First-principles data

RuS (P4/nmm)
functional: optB88-vdW
remark: doubtful: it includes the strain energy of another functional's geometry
formation energy: -0.37 eV per atom

Ti2ZnN MAX phase
functional: optB88-vdW
density of states within about 0.4 eV of the Fermi level: 0.573 states/eV per atom

CdCoC2O6 (R-3), neutral O vacancy, 40-atom cell
functional: PBEsol+DMFT
largest lasting moment of a d shell in the paramagnet: 2.914 μB
largest instantaneous moment of a d shell: 2.932 μB

ZrF4 (I4_1/amd, No. 141), Hf_{Zr}, 1 of 8 replaced
functional: HSE06
calculated widest gap near the Fermi level: 8.146 eV
calculated gap between filled and empty levels: 8.146 eV

keithconnite (Pd20Te7)
functional: AM05
density of states within about 0.4 eV of the Fermi level: 0.438 states/eV per atom

Mg2IrCu3 (R-3m, No. 166), V_{Cu}⁰, 24 atoms/cell
functional: BLYP
density of states within about 0.4 eV of the Fermi level: 0.417 states/eV per atom

Ti7WCu8 (Amm2, No. 38), V_{Ti}⁰ (site 2 of 5), 32 atoms/cell
functional: OFR2
density of states within about 0.4 eV of the Fermi level: 0.772 states/eV per atom

MgP2 (Pna21), Te substituting for P (site 2 of 2), 1 in 16
functional: r²SCAN
lattice constant a: 9.968 Å
lattice constant b: 5.361 Å
lattice constant c: 5.335 Å
mean distance from the doped site to its 2 nearest neighbours: 2.663 Å
change in volume per atom: 2.800 %

Mg2Ga2Al3 (C2/m, No. 12)
functional: vdW-DF-cx
calculated band gap: 0.00 eV

SrCa2Zn9 (C2/m, No. 12), Sc_{Ca}, 1 of 6 replaced
functional: GGA-PBEsol
density of states within about 0.4 eV of the Fermi level: 0.448 states/eV per atom

BiSbTe3 (R3m, No. 160), ultrathin sheet, 2 monolayers
functional: r²SCAN+D3(BJ)
cleavage energy: 0.33 J/m²

Ti2VO5 (C2/c, No. 15)
functional: GGA-PBEsol
remark: doubtful: it relaxed to a cell whose proportions differ from the given one's by over 8%
largest spin moment on one atom: 1.600 μB